DFT results

Within HSE06 hybrid DFT, Be on Ga's site next to a vacancy of Ga in wurtzite GaN (space group P63mc) (charge -1, spin 3/2, about C1 symmetry, nucleus: Ga with 4 N at 1.93 to 1.97 Å, 1.93 Å from the atom with the most spin) (remark: the isotropic part lacks core polarization) is found to have a ⁶⁹Ga A-tensor eigenvalue of least magnitude of -35.6 MHz, a ⁶⁹Ga A-tensor eigenvalue of intermediate magnitude of -38.8 MHz and a largest-magnitude principal value of the ⁶⁹Ga hyperfine tensor of -39.9 MHz.